r²SCAN on HSE06 geometries run on cubic yttrium sesquioxide, pair made of substitutional F on the O site and H at an interstitial site, charge -1, spin 1/2, about C1 symmetry, nucleus: Y with 6 O at 2.25 to 2.37 Å, 3.74 Å from the atom with the most spin (remark: hardly checked against measurements for such a metal; the orbital term is left out, and may be large; the isotropic part lacks core polarization) finished: isotropic ⁸⁹Y hyperfine coupling a = -18.5 MHz, axial ⁸⁹Y hyperfine coupling b (A∥ = a + 2b) = -2.89 MHz